DFT results

When the GaAl₄N₂P₃(1 0 0) surface [I4̄m2, No. 119] (7.2 Å thick film) is calculated with MACE-MPA-0+D3(BJ) (machine-learned potential), the surface energy is 1.18 J/m2.
We ran WC on the neutral point defect V_Pt (5-fold site) in Ca₂TaPt₃Ge₄ [P4̄m2, No. 115] (30 atoms/cell) and found that its density of states within about 0.4 eV of the Fermi level is 0.424 states/eV per atom.
We ran DFT (r2SCAN) on Pb substituting for In (site 2 of 3) in LaCu6In6 [C2/m] (1 in 12) and found that its substitution energy is 0.73 eV.
We ran DFT (r2SCAN) on the MgZnGa(1 1 0) surface [C2/m, No. 12] (11.1 Å thick film) and found that its work function is 4.44 eV.
When Ti₂NbAl₃ [P3̄m1, No. 164] is calculated with PBEsol+DMFT, the largest lasting moment of a d shell in the paramagnet is 0.121 μB, the largest instantaneous moment of a d shell is 1.706 μB and the mass enhancement of the quasiparticles is 1.142.
When a sheet of ScIn₂Se₄ [R3̄m, No. 166] (2-layer-thick film) is calculated with DFT-LDA, the work function is 4.25 eV.
We ran hybrid DFT (HSE06) on the Ru₂Co₂CuAl₅(1 0 1) surface [P4/mmm, No. 123] (11.6 Å thick film) and found that its theoretical band gap is 0.00 eV.
We ran DFT (PBEsol) on the point defect Bi_Sn in calcium orthostannate (Ca₂SnO₄) [Imma, No. 74] (1/4 substitution) (remark: doubtful) and found that its net spin moment of the cell is 0.330 μB and its largest spin moment on one atom is 0.047 μB.
We ran hybrid DFT (HSE06) on the neutral point defect Laᵢ in La₅Ag₂In [I4/mcm, No. 140] (32-atom supercell, referenced to the pure elements) (remark: doubtful: it includes the strain energy of another functional's geometry) and found that its defect formation energy is 1.35 eV.
We ran BEEF-vdW on Mg2YAs2 [P-3m1] and found that its density of states within about 0.2 eV of the Fermi level is 0.343 states/eV per atom.
When the point defect In_Y in strontium yttrium oxide (SrY₂O₄) [Fd3̄m, No. 227] (1/8 substitution) is calculated with DFT-LDA (remark: doubtful: it includes the strain energy of another functional's geometry), the substitution energy is 5.29 eV.
When Ag substituting for Pt in L12 Pt3In [Pm-3m] (1 in 24) is calculated with hybrid DFT (HSE06), the substitution energy is 0.48 eV.
We ran r2SCAN+D3(BJ) on the (010) surface of Ba2GeO2S2 [P21/m] (15.3 Å film) and found that its surface energy is 0.63 J/m2.
We ran r2SCAN+rVV10 on the point defect Mn_Mo in MoFe₄Pt [F4̄3m, No. 216] (1/4 substitution) (remark: doubtful) and found that its density of states within about 0.4 eV of the Fermi level is 0.711 states/eV per atom, its spin polarisation near the Fermi level is -29.41 %, its net spin moment of the cell is 41.04 μB and its largest spin moment on one atom is 3.990 μB.
We ran hybrid DFT (HSE06) on the (100) surface of VAu3 [P4/nmm] (7.8 Å film) and found that its density of states within about 0.2 eV of the Fermi level is 0.390 states/eV per atom.
When a neutral Mo vacancy in MoRu4Al3 [I4/mmm] (32-atom cell) is calculated with r2SCAN+SOC (remark: doubtful), the density of states within about 0.4 eV of the Fermi level is 0.616 states/eV per atom.